DFT results

| formula | space group | method | energy of formation [eV per atom] | experiment |
|---|---|---|---|---|
| Mg19SiN10Te2 | P63/mmc | r²SCAN | -0.74 | - |
| ScF3 | P6/mmm | r²SCAN | -4.25 | ScF3 (Pm-3m): formation enthalpy -1658 kJ/mol (298 K) |
| B7C6N7 | R3m | r²SCAN | -0.82 | - |
| BaY3InSi2 | I4mm | r²SCAN | -0.56 | - |
| C14 Laves phase Mg2Cu3Si | - | r²SCAN | -0.24 | - |
| BaAlO2(O2) | P1 | r²SCAN | -2.43 | - |
| Mg3Ru2In5 | Cm | r²SCAN | -0.16 | - |
| ThScFe2C2 | P-4m2 | r²SCAN | -0.27 | - |
| SnGeC | P-1 | r²SCAN | 0.05 | - |
| Ni3GaAs3 | R-3m | r2SCAN+rVV10 | -0.10 | - |
| YAuRu2O6 | P-3 | r²SCAN | -1.63 | - |
| LiHfMnH6 | F-43m | r²SCAN | -0.42 | - |